bare amorphous InGaZnO4, surface Zn atom (bonded to 3 O, and to Cl of the adsorbate; 1.7 Å below the adsorbate-free surface's top heavy atom) beside reacted SiCl4 (split into Cl3Si (on O and Zn) and Cl (on Ga)), coverage 0.86 per nm² / r2SCAN ΔSCF on r2SCAN+rVV10 geometries (remark: its lab check passed, but had no case like this; one small patch, and a learned potential made the glass; other products may be lower) / Zn 2p3/2 binding energy shift relative to the substrate peak 0.48 eV / initial-state part of BE(Zn 2p3/2) − BE(substrate Zn 2p3/2) 0.42 eV / screening component of the substrate-referenced zinc 2p3/2 binding-energy shift 0.06 eV